Simulation summary

Calculations on Be on Ge's site in cristobalite-like GeSe2 (I-42d) with HSE06 yield a nearest-neighbour distance d$_{NN}$ of Be (neighbour: Se), charge 0 of 2.11 angstrom, a beryllium displacement from the lattice site in the 0 charge state of 0.67 angstrom, a nearest-neighbour distance d$_{NN}$ of Be (neighbour: Se), charge -2 of 2.21 angstrom and a beryllium displacement from the lattice site in the -2 charge state of 0.00 angstrom.
With HSE06 on r2SCAN geometries, we obtain for an O atom (bonded to 2 In and 2 Zn; 3.20 Å from the defect) at an O vacancy with one H 2.9 Å away (charge -1; as H on metal; the missing O was bonded to 4 Zn; the metals nearest to the vacant site are Zn at 1.5 Å, Zn at 1.6 Å, Zn at 1.8 Å, Zn at 2.3 Å and Zn at 3.2 Å) in amorphous indium zinc oxide with an atomic In:Zn ratio of 1:2 (remark: such values missed their lab check; a learned potential made the glass; it may ionize in a larger cell; metals trap two of the electrons, and in HSE06 such forms are almost never as stable as charge +1; the sign means little, as η is near 1) a C_Q(¹⁷O) of -2.57 MHz.
With PBEsol, we obtain for the band of the Si-H stretch of SiH bonded to two Si and Sn (one mode per cell) at the reacting site before the step H* + H* → H2(g) (at neighbouring atoms of two dimers in one row (Si-H and Sn-H)) on hydrogen-covered 2×1 silicon (001) surface (slab model with a cell area of 2.4 nm²) (remark: not checked against measurements; rough, from few k-points) an in-plane IR intensity per cell (x + y) of 27 km/mol.
With optB88-vdW//rev-vdW-DF2, we obtain for the surface reaction HCOOH* → HCO* + OH* on the (111) facet of Ir precovered with 1.9 acac nm⁻² (1.61 nm² cell, acac: acetylacetonate) (remark: not checked against measurements) a reaction energy with each species adsorbed separately of -0.07 eV.
With PBE0-D3(BJ)//ωB97X-D3(BJ), we obtain for the gas-phase ion-pair formation e⁻ + MnCp(CO)(NCMe) → MnCp(CO)⁻ + MeCN⁺ + e⁻ (NCMe: acetonitrile) (remark: not checked against measurements; a ground state's spin is unsure) a reaction threshold energy from thermochemistry at 0 K of 11.74 eV.
Calculations on C on O's site next to interstitial H in HfO2 (Pca21) (charge +3, at a 3-fold site of O, C1 symmetry, atom: the defect's H, with 1 C and 2 Hf as neighbours) with r²SCAN yield an Einstein wavenumber ν̃_E in the stiffest direction with the remaining atoms held fixed of 2923 cm^-1, an Einstein wavenumber along the intermediate principal axis (all other atoms fixed) of 1326 cm^-1 and an Einstein-oscillator wavenumber ν̃_E for one atom vibrating along its axis of smallest force constant in an otherwise rigid lattice of 1072 cm^-1.
Calculations on a Mo$_{\mathrm{i}}$ center in luzonite-type Ga$_{0.75}$Al$_{0.25}$As (atomically ordered alloy) with r²SCAN yield a nearest-neighbour distance d$_{NN}$ of Mo (neighbour: Ga), charge +2 of 2.59 angstrom, a nearest-neighbour distance d$_{NN}$ of Mo (neighbour: Ga), charge +1 of 2.59 angstrom and a nearest-neighbour distance d$_{NN}$ of Mo (neighbour: Ga), charge 0 of 2.54 angstrom.
Calculations on a hydroxyl's O at an O vacancy holding two H (charge +2) in amorphous indium gallium oxide with an atomic In:Ga ratio of 1:2 with r2SCAN ΔSCF (remark: a learned potential made the glass; without the cell's charged background, about 0.2 eV higher per unit of positive charge; some sites aren't minima in HSE06; some sites include a lasting rearrangement of the glass) yield a mean O 1s core-level binding-energy shift over 8 sites (relative to the O mean in the defect-free film) of 1.26 eV, an O 1s chemical shift with respect to the average O 1s binding energy in the defect-free film, lowest of 8 sites of 0.69 eV and an O 1s core-level shift (CLS) from the mean O 1s BE of the defect-free film, maximum across 8 sites of 1.94 eV.
With harmonic transition-state theory on optB88-vdW//rev-vdW-DF2, we obtain for the reaction Ru(dmpd)2* → Ru(dmpd)* + dmpd* on Ru(10-15) precovered with 5.9 NH per nm² (1.69 nm² cell, dmpd: 2,4-dimethylpentadienyl) (remark: the same calculation in rev-vdW-DF2 missed its lab check on clean surfaces' barriers; the layer rearranges into a higher form than its reference, and a lower one may exist; the search may have missed a lower arrangement of the layer; may be too fast, as any rise to the separated fragments isn't counted; DFT didn't follow the whole path) a log10(k$_{1}$/s⁻¹), forward step, T = 200 °C of 12.4, a log10(k$_{1}$/s⁻¹), forward step, T = 300 °C of 12.7, a log10(k$_{1}$/s⁻¹), forward step, T = 400 °C of 12.9 and a base-10 logarithm of the reaction probability per incident gas molecule at 300 °C, if not blocked by the layer of 0.0.
Calculations on Cl adatom on Rh(211) precovered with 5.6 Cl atoms per nm² (periodic surface cell of 1.07 square nanometres) with r2SCAN+rVV10//rev-vdW-DF2 (remark: the same calculation in rev-vdW-DF2 missed its lab check on clean surfaces; the slab's lower magnetic state isn't used) yield a surface binding energy of the adsorbate, E$_{b}$ (negative if bound) of -3.12 eV and a ΔΔE_ads vs. clean surface (positive = weaker binding) of 0.93 eV.
With r2SCAN on r2SCAN+rVV10 geometries, we obtain for a surface O atom (bonded to H and Si, and to Hf of the adsorbate; donating an H bond to O; 2.7 Å below the adsorbate-free surface's top heavy atom; one of 2 alike) beside intact adsorbed HfI4 on a-SiO$_{2}$ carrying 2.1 trimethylsilyloxy groups and 2.1 OH per square nanometre (coverage = 0.69/nm2) (remark: one small patch, and a learned potential made the glass; the surface is metastable, as it has a lower form) an O Bader charge (ground state) of -1.53 e, a QTAIM charge of O in the presence of the core hole, including the hole's charge of -0.92 e and a peak-to-peak variation of the initial-state oxygen 1s shift among like atoms of 0.05 eV.
Calculations on a polar o-phase (Pca21) Hf$_{0.5}$Zr$_{0.5}$O$_{2}$ (001) film with 6 layers of metal ions and vacuum on both sides (each surface loses 1 O per 26 Å² cell and gains 2 Cl per atom lost, polar direction c, Hf and Zr ordered in alternate layers, face polarities refer to the film as cut) with PBEsol on r2SCAN+rVV10 geometries (remark: not checked against measurements; the film left that phase as it relaxed, and what it became depends on the search; rough, as the bare film leaves this phase) yield a ΔE per O → 2 Cl exchange vs. the bare slab (HCl in, H$_{2}$O out, negative if favorable) of -0.743 eV.
With HSE06, we obtain for the Si$_{\mathrm{Y}}$–V$_{\mathrm{O}}$ pair in C-type Y$_{2}$O$_{3}$ (charge 0, spin 1/2, on the Y site with 6 O at a mean 2.28 Å, about C1 symmetry, nucleus: O with 3 Y at 2.17 to 2.20 Å, 3.36 Å from the atom with the most spin) (remark: this charge is never the stable one) a ¹⁷O A-tensor eigenvalue of smallest magnitude of -4.92 MHz, a ¹⁷O HFC principal value A$_{ii}$ (second largest in magnitude) of -5.01 MHz, an oxygen-17 hyperfine interaction tensor eigenvalue farthest from zero of -9.78 MHz and a core-polarization contribution to the ¹⁷O isotropic hyperfine coupling constant of 1.13 MHz.
With rev-vdW-DF2, we obtain for the band of the Zr-O stretch of OH bonded to Hf and Zr (one mode per cell) at the reacting site after the step O-HfCl3* + H2O → O-HfCl2(OH)* + HCl (earlier: HfCl4 binds at O-H and loses Cl as HCl) on hydroxylated ($\bar{1}$11)-oriented monoclinic ZrO$_{2}$ surface with 4.5 × 10¹⁴ bridging OH/cm² (slab model with a cell area of 1.3 nm²) (remark: not checked against measurements; the product may have lower forms; less sure, as it couples to atoms that were held) an infrared intensity per cell for polarization perpendicular to the surface of 7.7 km/mol.
With r2SCAN on HSE06 geometries, we obtain for Zr on La's site next to interstitial H in hexagonal La2O3 (P-3m1) (charge +1, spin 1/2, about C1 symmetry, nucleus: La with 7 O at 2.35 to 2.73 Å, 3.44 Å from the atom with the most spin) (remark: this charge is never the stable one) an integrated spin magnetization in the atom's Voronoi volume of 0.013 electrons.
With harmonic transition-state theory on optB88-vdW//rev-vdW-DF2, we obtain for Ni(CH$_{2}$CHCH$_{2}$)$_{2}$* + H* → Ni(CH$_{2}$CHCH$_{2}$)* + CH$_{3}$CHCH$_{2}$* over the Ni-terminated δ-Ni$_{2}$Si (100) surface (cell axes b < a < c) (remark: the same calculation in rev-vdW-DF2 missed its lab check on barriers; the barrier may be far too high, as the path may not begin at the reactant's lowest pose) a log10(k$_{f}$/s⁻¹) at 200 °C, per site at unit coverages of 4.5, a log10(k$_{f}$/s⁻¹) at 300 °C, per site at unit coverages of 6.0 and a log10(k$_{f}$/s⁻¹) at 400 °C, per site at unit coverages of 7.0.